DFT results

* intermetallic WPd₂Pt (space group I4/mmm, #139): EAM (force field) bulk modulus 208 GPa